According to TM, BeCdHgSe3 [Cm] has a volume of 24.1 Å³/atom.
At the GAM level, Hg3PbSe4 [P-43m] shows a bulk modulus of 31 GPa.
According to OFR2, HfVPtS6 [P3m1] (remark: doubtful: it includes the strain energy of another functional's geometry) has a formation energy of -1.03 eV/atom.
According to HSE12, Cs2HgGeCl6 [Fm-3m] has a theoretical band gap of 1.69 eV.
According to PBEsol, Cs3LaIn2S6 [Cm] has a mean electron effective mass of 0.30 m_e.
According to PBEsol, GeSi7 [Cmm2] has an elastic Debye temperature of 489.1 K.
At the LDA level, Ga2GeS [R-3m] (in the unit cell of Sc2GeS) (remark: without LO-TO splitting) shows a highest zone-center phonon frequency of 185 cm-1.
According to HISS, Ta4CP [C2/m] has a density of states within about 0.2 eV of the Fermi level of 0.320 states/eV per atom.